First-principles data

Q: What does MACE-MPA-0 (machine-learned potential) give for Hf5ScMn2Ru4 (I4/mmm)?
A: The bulk modulus is 161 GPa.

Q: What does PET-OMat-S (machine-learned potential) give for Cs3RbAg2Bi2 (Pm)?
A: The bulk modulus is 12 GPa.

Q: What does DFT (PBEsol) give for TiNb3C2N2 (I4/mmm, No. 139)?
A: The bulk modulus is 319 GPa.

Task: estimate the DFT (PBEsol) result for Mo5Ag2 (I4/mmm, No. 139).
Answer: bulk modulus 189 GPa